ZrSi3O8 [P-4m2, No. 115]; PBE (remark: doubtful); hole mass (harmonic mean over directions) 1.850 m_e
cubic LAO [Pm-3m, No. 221], -1% uniaxial strain along [110]; PBEsol (remark: doubtful); hole mass (harmonic mean over directions) 0.885 m_e
nickel diarsenide [C2/c, No. 15]; LDA (remark: doubtful: the gap is so narrow that the bands may be inverted); hole mass (harmonic mean over directions) 0.476 m_e
HfSSe, 2D slab, +3.2% uniaxial strain along a shortest lattice vector; r2SCAN; hole mass (harmonic mean over directions) 0.218 m_e
Y2GaInN4 [I-4m2]; AM05; hole mass (harmonic mean over directions) 0.850 m_e
Nb2SrSn3O9 [P-3m1, No. 164]; PBEsol; hole mass (harmonic mean over directions) 0.649 m_e
SnZrBa2O6 [P4/mmm, No. 123], -0.5% biaxial strain in the (001) plane; PBEsol (remark: doubtful); hole mass (harmonic mean over directions) 1.186 m_e
Cd2AgCCl [Imma, No. 74], Ima2 order; r2SCAN+D3(BJ)-ATM; hole mass (harmonic mean over directions) 1.118 m_e; energy relative to the P4mm order -11.09 meV/atom